r2SCAN+rVV10 gives a freestanding Hf0.5Zr0.5O2 membrane with (011) faces and 16 cation layers, derived from the polar oIII polymorph (Pca2_1) (polar axis c, Hf and Zr in alternate planes, bare) (remark: not checked against measurements; it may have no barrier to the lower form; only metastable) a mean bond length of O bound to 2 cations (at the polarization's positive face) of 2.01 Å, a mean Bader charge of O bound to 2 cations (at the polarization's positive face) of -1.29 e, a mean bond length of O bound to 3 cations (at the polarization's positive face) of 2.14 Å and a mean Bader charge of O bound to 3 cations (at the polarization's positive face) of -1.32 e.